Computed values

| compound | system | functional | remark | result |
|---|---|---|---|---|
| amorphous Si3N4 with 4.3 NH2 and 4.3 NH per nm², carrying the product of Ru(tmm)(CO)3 → Ru(tmm)(CO)2* + CO | reaction Ru(tmm)(CO)2* + H2 → Ru(tmm)(CO)(H2)* + CO, surface cell area 1.16 nm² | rev-vdW-DF2//r2SCAN+rVV10 | not checked against measurements; a lower path may exist; its edge-sharing tetrahedra may be unusually reactive; one patch of a glass that a learned potential made; the slab has a lower form | Ea from the adsorbed state 1.97 eV; ΔE‡ relative to the separated reactants 1.88 eV |
| H-covered Si(001)-2×1, with one C atom just under the site | reaction H(g) + H* → H2(g) (abstraction by a radical) at a surface Si atom, 2.36 nm² cell | r2SCAN+rVV10 | this method missed its lab check on barriers; no saddle was found | activation barrier relative to the start of the reaction pathway 0.00 eV; overall energy barrier including desorption (largest rise from any state to a later one) 0.03 eV |
| hydroxylated α-cristobalite SiO₂(101) with 4.9 single silanols per nm² | reaction O-H* + Cu(acac)2 → O-Cu(acac)* + Hacac (first ligand exchange), 1.63 nm² supercell | ωB97M-V//r2SCAN+rVV10 | r2SCAN+rVV10 missed its lab check on barriers | activation barrier from the adsorbed state 0.38 eV; ΔETS with reactants at infinite separation as reference -1.06 eV; reverse barrier from the adsorbed products 0.05 eV; overall energy barrier including desorption (largest rise from any state to a later one) 1.55 eV |
| H-covered Si(001)-(2×1) with unrebonded SB step edges, apart from the reacting sites | reaction SiHCl3(g) → SiHCl2* + Cl* (dissociative adsorption) at two neighbouring atoms of a step's edge (bare Si and bare Si), 4.73 nm² supercell | RPBE//r2SCAN+rVV10 | r2SCAN+rVV10 missed its lab check on barriers; a higher saddle may lie on the way; a spin crossing wasn't calculated | activation barrier from the adsorbed state 0.76 eV; ΔETS with reactants at infinite separation as reference 1.08 eV; activation energy for the back reaction 2.37 eV; overall activation energy, largest rise from any state to a later one 1.08 eV |